zincite (zinc oxide), F interstitial (F_i), charge state -1 / HSE06 / on-site force constant of F (softest direction): 8.1 eV/Å² / on-site force constant of F (intermediate direction): 11.8 eV/Å² / on-site force constant of F (stiffest direction): 11.8 eV/Å²